First-principles data

We ran HSE03 on a Se atom occupying an O lattice site in CuO₄Rh₂ in Fd3̄m (substituted fraction x = 1/16) and found that its total spin magnetic moment of the cell is 4 Bohr magnetons and its largest local spin magnetic moment μ_spin is 0.707 Bohr magnetons.

We ran GGA-PBEsol on the neutral Ga vacancy (next to 3 Pd, 2 Rh and 6 Ti) in Ga₂PdRhTi₂ in P6̄m2 (cell size N_atoms = 36) and found that its average DOS within approximately ±0.4 eV of the Fermi level is 0.620 states/eV per atom.

We ran PET-OMAD-S (machine-learned potential) on the (001) surface of CdAs2 in P41212 (20.6 Å film) and found that its E_surf is 0.3 J m⁻².

We ran r²SCAN on As₅BGa₂In₂ in Cm and found that its m_e* is 0.24 m₀.